Computed values

With PBEsol on HSE06 geometries, we obtain for a substitutional germanium impurity complexed with an iron interstitial defect in silicon (charge +1, spin 3/2, about Cs symmetry, nucleus: Si with 4 Si at 2.35 to 2.39 Å and 1 Fe at 2.78 Å, 2.78 Å from the atom with the most spin, mean of 2 alike) (remark: the isotropic part lacks core polarization) an isotropic ²⁹Si hyperfine coupling a of -4.85 MHz and an axial ²⁹Si hyperfine coupling b (A∥ = a + 2b) of 0.74 MHz.
With HSE06, we obtain for Ti on Si's site next to interstitial H in β-Si3N4 (P63/m) (charge 0, spin 1/2, about Cs symmetry, nucleus: Si with 4 N at 1.73 to 1.74 Å, 4.64 Å from the atom with the most spin) (remark: the isotropic part lacks core polarization) an isotropic ²⁹Si hyperfine coupling a of -4.28 MHz and an axial ²⁹Si hyperfine coupling b (A∥ = a + 2b) of -0.39 MHz.
Calculations on germanium at the silicon position complexed with the carbon vacancy in 4H-silicon carbide (4H polytype, charge -1, spin 1/2, on the hexagonal site of C and the hexagonal site of Si, about C1 symmetry, nucleus: Si with 3 C at 1.89 to 2.00 Å and 1 Si at 2.56 Å, 3.07 Å from the atom with the most spin) with r2SCAN on HSE06 geometries (remark: the isotropic part lacks core polarization) yield an isotropic ²⁹Si hyperfine coupling a of -45.8 MHz and an axial ²⁹Si hyperfine coupling b (A∥ = a + 2b) of -5.42 MHz.
Calculations on the oxygen vacancy in alpha-quartz silica (charge -1, spin 1/2, about C1 symmetry, nucleus: Si with 3 O at 1.67 to 1.70 Å and 1 Si at 2.43 Å, with the most spin) with HSE06 (remark: a lower, rearranged state exists; the isotropic part lacks core polarization) yield an isotropic ²⁹Si hyperfine coupling a of -660 MHz and an axial ²⁹Si hyperfine coupling b (A∥ = a + 2b) of -31.5 MHz.
With HSE06, we obtain for F on O's site next to a vacancy of N in Si2N2O (Cmc21) (charge +1, spin 1/2, about C1 symmetry, nucleus: Si with 2 N at 1.72 to 1.73 Å, 2.65 Å from the atom with the most spin) (remark: this charge is never the stable one; the isotropic part lacks core polarization) an isotropic ²⁹Si hyperfine coupling a of 107 MHz and an axial ²⁹Si hyperfine coupling b (A∥ = a + 2b) of -21.2 MHz.
Calculations on a vacancy of Ge next to a vacancy of Si in zinc-blende SiGe (F-43m) (an ordered alloy, charge -2, spin 1, about Cs symmetry, nucleus: Si with 3 Ge at 2.41 to 2.51 Å, 4.33 Å from the atom with the most spin, mean of 2 alike) with HSE06 (remark: the isotropic part lacks core polarization) yield an isotropic ²⁹Si hyperfine coupling a of -17.0 MHz and an axial ²⁹Si hyperfine coupling b (A∥ = a + 2b) of -1.36 MHz.